Simulation summary

Formula  Case  Method  Remark  Core-level Mo 3d5/2 binding energy (from the Fermi level, calibrated to one measured line) [eV]  Core-level Mo 3d5/2 binding-energy shift (relative to the substrate's own line) [eV]
bare Mo(110) slab  surface Mo atom (bonded to 2 H and 10 Mo; level with the adsorbate-free surface's top heavy atom) beside the adsorbed product of the step H2 → H* + H* (H2 dissociates at a bond to H), coverage 0.89 per nm²  RPBE ΔSCF on r²SCAN+rVV10 geometries  the product may have lower forms  227.79  -0.11